Computed values

formula  space group  system  method  remark  result
In₂SiS₃  P-1  -  r2SCAN+rVV10  -  conduction-band effective mass 0.43 m0
AgBaSb  I4₁md  (100) slab, 4.7 Å slab  DFT-r2SCAN  -  average nearest-neighbor distance ⟨dNN⟩ 2.928 Å; geometric slab thickness excluding atomic radii 4.211 Å; minimum interatomic distance 2.703 Å
Ir₃Ti₄  P6₃/m  (10-10) slab, 12.9 Å slab  optB88-vdW  -  vacuum work function 3.34 eV
YKO₂  P6₃/mmc  (11-20) slab, 3.4 Å slab  PET-OMat-S+D3(BJ) (machine-learned potential)  -  surface energy 1.03 J/m²
AuNb₂Ta₃  P4/mmm  (101) slab, 12.6 Å slab  DFT-HSE06  -  electronic density of states near the Fermi level (within about 0.2 eV) 0.748 states/eV per atom
PtS  P42/mmc  Mo substituting for Pt, 5% Mo  DFT-PBEsol  doubtful: the cells may differ in a second way, such as a distortion that only some of them made, so their differences needn't come from the stated change  total magnetic moment per cell 0.348 μB; largest on-site spin moment 0.172 μB
Ir₂HfMg  P4/mmm  (110) slab, 4.5 Å slab  DFT-PBEsol  -  computed Eg 0.00 eV
Pt₃RhLa₂Si₄  C222  Ca_La center, on 1 of 6 sublattice sites  HSE12  -  electronic density of states near the Fermi level (within about 0.4 eV) 0.346 states/eV per atom
epsilon-InAu₃  -  -  DFT (LDA)  -  electronic density of states near the Fermi level (within about 0.4 eV) 0.317 states/eV per atom
K3Ag3As2  R-3m  -  DFT (LDA)  -  formation energy per atom -0.35 eV atom⁻¹
Ca3InO  Pm-3m  neutral In vacancy, 35-atom cell  DFT-r2SCAN  -  electronic density of states near the Fermi level (within about 0.4 eV) 0.426 states/eV per atom
Sr2AlNbO6  Fm-3m  Cr substituting for Nb, 1 in 4  DFT-HSE06  doubtful  computed maximum gap around the Fermi energy 1.880 eV
SnMnFe₂N  P4/mmm  -  HISS  -  electronic density of states near the Fermi level (within about 0.4 eV) 0.192 states/eV per atom; DOS spin polarization near EF -22.12 %; largest on-site spin moment 3.741 μB
RbCsTe₃  Cmc2₁  (110) slab, 13.7 Å slab  DFT (LDA)  doubtful: it includes the strain energy of another functional's geometry  surface energy 0.22 J/m²
SnCuZr  P-6m2  Pb_Sn center, on 1 of 12 sublattice sites  DFT-PBEsol  -  electronic density of states near the Fermi level (within about 0.4 eV) 0.445 states/eV per atom
AlScYMg  F-43m  Al_Y[0] center, cell size N_atoms = 32  SCAN  -  electronic density of states near the Fermi level (within about 0.4 eV) 0.642 states/eV per atom